DFT results

CdZnBa3Sb4 [Cm] was studied in SCAN+rVV10, where its energy of mixing ΔE_mix (reference states: Ba3Zn2Sb4 and Ba3Cd2Sb4, both in space group C2/m) equals 6.422 meV per atom.